Mo diffusion along the coincident-site Rh(111)/SiO2(0001) heterointerface (O-terminated α-quartz SiO2) (matched at 13:4 surface cells, rotated by 13.9°, SiO2 strained by -1.5% and -1.5%) was studied in PBEsol (remark: the same calculation in r2SCAN missed its lab check; an idealized interface), where its Mo–V pair migration energy along [-101] (Rh sites) equals 3.16 eV and its Mo–V pair migration energy along [1-21] (Rh sites) equals 3.16 eV.